Calculated properties

MnAg₃ in #139 / r2SCAN / calculated density 9.29 g cm⁻³ / formation energy ΔEcp relative to the most competing phases 49 meV atom⁻¹ / energy of cohesion 2.92 eV per atom / Fermi-level density of states 0.25 per eV per atom